DFT results

r2SCAN predicts that SnAg (space group #187) (keeping the AgAl lattice) has an electronic DOS in a window of about ±0.2 eV centered on the Fermi energy of 0.317 states/eV per atom and an average Fermi velocity of 13.84 10⁵ m/s.

SCAN gives GaBNSb (space group Pmm2) an electronic DOS in a window of about ±0.2 eV centered on the Fermi energy of 0.186 states/eV per atom.